Calculated properties

Si(110)–Y3Si5 interface, with Ba segregated at the interface by r2SCAN with HSE06 band edges (remark: this method failed its lab check) => n-SBH 0.48 eV, p-SBH 0.64 eV
3C-SiC(100)–ReO3 interface by r2SCAN with HSE06 band edges (remark: this method failed its lab check) => n-SBH 0.63 eV, p-SBH 1.59 eV
6H-SiC(0001)–Y3Ge5 interface by r2SCAN with HSE06 band edges (remark: this method failed its lab check) => n-SBH 0.83 eV, p-SBH 2.08 eV
Al in place of Si at the interface of Ti3SiC2(0001) on 4H-SiC(0001), 3.05×10¹⁴ per cm² by HSE06 (remark: the cell has a built-in field; a lone dopant may differ; an idealized interface; the same calculation in r2SCAN failed its lab check on Si and Ge) => n-type Schottky barrier Φ_Bn 2.37 eV, barrier height for hole injection from the contact 0.76 eV
Y5Ge3(10-10) (P6_3/mcm) contact on La2Hf2O7(110) (Fd-3m) by r2SCAN+rVV10 with HSE06 band edges (remark: this method failed a lab check: a barrier's change between two metals on one substrate) => n-SBH 1.42 eV, p-SBH 4.48 eV
interface between AlO1.29N0.14 and AlGaAs2 by r2SCAN with hybrid band edges (remark: a learned potential made the glass; this method failed its lab check) => electron injection barrier 1.257 eV, hole injection barrier 3.487 eV
4H-SiC(000-1)–PtSn4 interface by r2SCAN with HSE06 band edges (remark: this method failed its lab check) => n-SBH 2.31 eV, p-SBH 0.82 eV
InTe(100) (Fm-3m) contact on CuSbS2(001) (Pnma) by r2SCAN+rVV10 with HSE06 band edges (remark: this method failed a lab check: a barrier's change between two metals on one substrate) => n-SBH 0.53 eV, p-SBH 1.11 eV
Zr(0001) (P6_3/mmc) contact on BaSrTi2O6(100) (I4mm) [perovskite (110)] by r2SCAN+rVV10 with HSE06 band edges (remark: this method failed a lab check: a barrier's change between two metals on one substrate) => n-SBH 0.04 eV, p-SBH 3.27 eV
amorphous La0.6Al0.4O1.5 on 4H-SiC by r2SCAN with hybrid band edges (remark: a learned potential made the glass; this method failed a lab check: barrier for electrons) => electron injection barrier 0.584 eV
Fm-3m Au(100) on P21/c HfO2(11-1) by r2SCAN+rVV10 with HSE06 band edges (remark: this method failed a lab check: a barrier's change between two metals on one substrate) => n-SBH 2.45 eV, p-SBH 3.22 eV; vs measured: Au on HfO2: Schottky barrier for electrons = 3.7 eV (film, internal photoemission)
ZnS(110)–Mo interface by r2SCAN with HSE06 band edges (remark: this method failed a lab check: a barrier's change between two contacts on one III–V crystal; this method failed a lab check: a barrier's change between two nitrides or other such compounds on Si or Ge) => n-SBH 1.44 eV, p-SBH 1.92 eV
Cmcm ScGe2(010) on I-42m Cu2ZnGeSe4(001) by r2SCAN+rVV10 with HSE06 band edges (remark: this method failed a lab check: a barrier's change between two metals on one substrate) => n-SBH -0.07 eV, p-SBH 0.86 eV
Sr on BP(110) by r2SCAN with HSE06 band edges (remark: this method failed a lab check: a barrier's change between two contacts on one III–V crystal; this method failed a lab check: a barrier's change between two nitrides or other such compounds on Si or Ge) => n-SBH 1.20 eV, p-SBH 0.74 eV
Ni3Si(100) (Pm-3m) contact on ZnAl2Se4(001) (I-4) by r2SCAN+rVV10 with HSE06 band edges (remark: this method failed a lab check: a barrier's change between two metals on one substrate) => n-SBH 0.94 eV, p-SBH 2.29 eV
Pd5B2(11-1) (C2/c) contact on LaN(100) (Fm-3m) by r2SCAN+rVV10 with HSE06 band edges (remark: this method failed a lab check: a barrier's change between two metals on one substrate) => n-SBH 0.03 eV, p-SBH 0.61 eV
3C-SiC(100)–CrB2 interface by r2SCAN with HSE06 band edges (remark: this method failed its lab check) => n-SBH 1.17 eV, p-SBH 1.05 eV
VB(111) (Cmcm) contact on AlInN2(110) (Pmc2_1) [wurtzite (10-10)] by r2SCAN+rVV10 with HSE06 band edges (remark: this method failed a lab check: a barrier's change between two metals on one substrate) => n-SBH 0.10 eV, p-SBH 2.41 eV
6H-SiC(000-1)–TaRu interface by r2SCAN with HSE06 band edges (remark: this method failed its lab check) => n-SBH 0.85 eV, p-SBH 2.06 eV
WN(0001) (P-6m2) contact on Ga2O3(0001) (R-3c) by r2SCAN+rVV10 with HSE06 band edges (remark: this method failed a lab check: a barrier's change between two metals on one substrate) => n-SBH -0.12 eV, p-SBH 4.76 eV
monolayer h-BN on Zn(10-10) by r2SCAN+rVV10 with HSE06 band edges => n-SBH 2.911 eV, p-SBH 2.71 eV
AlN(000-1)–Tm interface by r2SCAN with HSE06 band edges (remark: this method failed its lab check; 4f levels left out) => n-SBH 1.89 eV, p-SBH 3.72 eV
Si(111)–Zr3Si2 interface, with P segregated at the interface by r2SCAN with HSE06 band edges (remark: this method failed its lab check) => n-SBH 0.35 eV, p-SBH 0.77 eV
Ga2AsP(110)–K interface by r2SCAN with HSE06 band edges (remark: this method failed a lab check: a barrier's change between two contacts on one III–V crystal; this method failed a lab check: a barrier's change between two nitrides or other such compounds on Si or Ge) => n-SBH 1.09 eV, p-SBH 0.72 eV
AlGaSb2(001)–TaPt2 interface by r2SCAN with HSE06 band edges (remark: this method failed its lab check) => n-SBH 0.51 eV, p-SBH 0.33 eV
AlGaAs2(001)–Zr3Cu4Si2 interface by r2SCAN with HSE06 band edges (remark: this method failed its lab check) => n-SBH 0.78 eV, p-SBH 0.96 eV
Cu(110) (Fm-3m) contact on Nb2O5(100) (C2/c) by r2SCAN+rVV10 with HSE06 band edges (remark: this method failed a lab check: a barrier's change between two metals on one substrate) => n-SBH 0.21 eV, p-SBH 3.90 eV
NiTe2/ZrS2 monolayer by r2SCAN+rVV10 with HSE06 band edges (remark: this method failed a lab check: a barrier's change between two contacts, against spectra) => n-SBH 0.296 eV, p-SBH 1.69 eV
interface between Ta0.6B0.4O2.1 and GaN by r2SCAN with hybrid band edges (remark: a learned potential made the glass; this method failed a lab check: barrier for electrons) => electron injection barrier 1.669 eV
InAlAs2(110)–LaH2 interface by r2SCAN with HSE06 band edges (remark: this method failed its lab check) => n-SBH 0.09 eV, p-SBH 1.27 eV
CoSi(100) (P2_13) contact on Ba2HfS4(001) (I4/mmm) by r2SCAN+rVV10 with HSE06 band edges (remark: this method failed a lab check: a barrier's change between two metals on one substrate) => n-SBH -0.18 eV, p-SBH 1.80 eV
interfacial Te_As in TiN(001)/In0.5Ga0.5As(001), 1.44×10¹⁴ atoms/cm² by HSE06 (remark: the Fermi level reaches a band edge; an idealized interface; the same calculation in r2SCAN failed its lab check on Si and Ge) => n-type Schottky barrier Φ_Bn 0.00 eV, barrier height for hole injection from the contact 0.63 eV